First-principles data

[r²SCAN] Ra2ZrSnO6 (Fm-3m), +2% biaxial strain in the (001) plane: static k value = 27.0
[PBEsol] brownmillerite Ba2In2O5 (remark: doubtful): static k value = 15.5
[PBEsol] ordered CaS0.75Se0.25 (#123), under 1 GPa: static k value = 11.7
[PBEsol] BaYAgSTeSe (#36): static k value = 17.1
[PBEsol] Li2Sr2BrCl5 (#1): static k value = 8.5
[PBEsol] rhombohedral KNbO3 (#160), +2% biaxial strain parallel to (11-20), zero out-of-plane strain: static k value = 28.2; vs measured: unstrained KNbO3 (perovskite, Amm2): static permittivity 700 (298 K)
[PBEsol] MgSc2SnO6 (R3), at 12 GPa: static k value = 13.0
[r2SCAN+D3(BJ)] Sr2BaCaMg2P2As2 (#8): static k value = 14.4
[r²SCAN] RbLaO2 (P63/mmc): static k value = 17.7
[r2SCAN+D3(BJ)-ATM] CsRbLi2Zn2O4 (#21): static k value = 12.1
[r²SCAN] CaPb4S5 (I4/m): static k value = 88.3
[r2SCAN+D3(BJ)-ATM] AlP (P42/mnm), +3% biaxial strain in the (100) plane, other dimensions held: static k value = 9.6; vs measured: unstrained AlP (zincblende, F-43m): static permittivity 9.8
[LDA] ZnCN2 (I-4m2): static k value = 6.7
[PBEsol] CN (Pnnm): static k value = 6.7
[r2SCAN+D3(BJ)] Lu2TaNbO8 (#3): static k value = 17.0
[PBEsol] CsKZn2P2 (#164) (remark: doubtful): static k value = 12.7